## tetragonal-phase (P4mm) BaTiO3 (001) capacitor with a SrO-ended SrRuO3(001) lower electrode and an Ag(001) upper electrode, shorted, 17 cation planes thick, ending in TiO2, cubic perovskite SrRuO3 and fcc Ag strained to fit the film, abrupt single-domain model, polarized away from the top interface, at the interface that the polarization points toward
r2SCAN+rVV10 results
remark: not checked against measurements
number of contacts per unit area between film Ti and electrode Sr atoms: 25.4 per nm²
shortest distance from a film titanium atom to an electrode strontium atom: 3.41 Å
mean contact distance between the film's titanium and the electrode's strontium atoms: 3.41 Å
number of contacts per unit area between film Ba and electrode Sr atoms: 6.4 per nm²
shortest distance from a film barium atom to an electrode strontium atom: 4.01 Å
mean contact distance between the film's barium and the electrode's strontium atoms: 4.01 Å